Computed values

r²SCAN with HSE06's shift gives amorphous Ge14Te50Se36 (remark: a learned potential made the glass; this method failed a lab check: Tauc gap, between like materials) a calculated Tauc gap of 0.883 eV.

r2SCAN predicts that amorphous As41Ge27Te20S12 (remark: a learned potential made the glass) has a static dielectric constant of 17.6.

r²SCAN with HSE06's shift gives a-Si0.54Mg0.4B0.06O1.57 (remark: a learned potential made the glass) a calculated Tauc gap of 6.03 eV and a refractive index at 633 nm of 1.552.

r²SCAN with HSE06's shift predicts that amorphous Si50K30B20 oxide (remark: a learned potential made the glass) has a calculated Tauc gap of 6.40 eV and a refractive index at 633 nm of 1.454.